Simulation summary

Q: What does optB88-vdW give for an atomically thin sheet of WMo2S6 [Cm, monoclinic] (1 layer)?
A: The electron affinity χ is 4.24 eV.